Simulation summary

Crystal, Symmetry, Theory, Result
tetragonal AlFe6Ge, "P4/mmm, No. 123", r2SCAN, imaginary part of the interband dielectric function at 0.5 eV 48; imaginary part of the interband dielectric function at 0.75 eV 24; imaginary part of the interband dielectric function at 1 eV 17; imaginary part of the interband dielectric function at 1.25 eV 18; imaginary part of the interband dielectric function at 1.5 eV 19; imaginary part of the interband dielectric function at 2 eV 18
BaSr3Pt, I4mm, r2SCAN+rVV10, imaginary part of the interband dielectric function at 3 eV 3.6; imaginary part of the interband dielectric function at 5 eV 2.0
trigonal Ga2Au2ScSr, "P-3m1, No. 164", r2SCAN, imaginary part of the interband dielectric function at 0.5 eV 23; imaginary part of the interband dielectric function at 0.75 eV 12; imaginary part of the interband dielectric function at 1 eV 14; imaginary part of the interband dielectric function at 1.25 eV 10; imaginary part of the interband dielectric function at 1.5 eV 12; imaginary part of the interband dielectric function at 2 eV 18
Ni4SiB, Pnma, r2SCAN, imaginary part of the interband dielectric function at 3 eV 12; imaginary part of the interband dielectric function at 5 eV 8.3
PtAgAu6, P4/mmm, r2SCAN, imaginary part of the interband dielectric function at 0.5 eV 124; imaginary part of the interband dielectric function at 0.75 eV 41; imaginary part of the interband dielectric function at 1 eV 17; imaginary part of the interband dielectric function at 1.25 eV 13; imaginary part of the interband dielectric function at 1.5 eV 13; imaginary part of the interband dielectric function at 2 eV 11
hexagonal RuHf6Te2, "P-62m, No. 189", r2SCAN, imaginary part of the interband dielectric function at 0.5 eV 35; imaginary part of the interband dielectric function at 0.75 eV 38; imaginary part of the interband dielectric function at 1 eV 31; imaginary part of the interband dielectric function at 1.25 eV 33; imaginary part of the interband dielectric function at 1.5 eV 32; imaginary part of the interband dielectric function at 2 eV 20
orthorhombic Th3LaAs4, "Cmmm, No. 65", r2SCAN+rVV10, imaginary part of the interband dielectric function at 0.5 eV 4.9; imaginary part of the interband dielectric function at 0.75 eV 1.8; imaginary part of the interband dielectric function at 1 eV 1.5; imaginary part of the interband dielectric function at 1.25 eV 1.2; imaginary part of the interband dielectric function at 1.5 eV 1.2; imaginary part of the interband dielectric function at 2 eV 3.8
tetragonal Zn2Pt3Mg, "P4/mmm, No. 123", r2SCAN, imaginary part of the interband dielectric function at 0.5 eV 16; imaginary part of the interband dielectric function at 0.75 eV 32; imaginary part of the interband dielectric function at 1 eV 18; imaginary part of the interband dielectric function at 1.25 eV 19; imaginary part of the interband dielectric function at 1.5 eV 20; imaginary part of the interband dielectric function at 2 eV 15
LaRhBi2, I4/mmm, r2SCAN+rVV10, imaginary part of the interband dielectric function at 0.5 eV 76; imaginary part of the interband dielectric function at 0.75 eV 54; imaginary part of the interband dielectric function at 1 eV 34; imaginary part of the interband dielectric function at 1.25 eV 23; imaginary part of the interband dielectric function at 1.5 eV 18; imaginary part of the interband dielectric function at 2 eV 13
monoclinic Pd6Ca2P, "C2/m, No. 12", r2SCAN, imaginary part of the interband dielectric function at 0.5 eV 63; imaginary part of the interband dielectric function at 0.75 eV 38; imaginary part of the interband dielectric function at 1 eV 28; imaginary part of the interband dielectric function at 1.25 eV 25; imaginary part of the interband dielectric function at 1.5 eV 18; imaginary part of the interband dielectric function at 2 eV 15
MoIr2Pt, Ama2, r2SCAN, imaginary part of the interband dielectric function at 3 eV 37; imaginary part of the interband dielectric function at 5 eV 9.7
orthorhombic ZnNi6B3, "Cmc21, No. 36", r2SCAN, imaginary part of the interband dielectric function at 3 eV 10; imaginary part of the interband dielectric function at 5 eV 9.1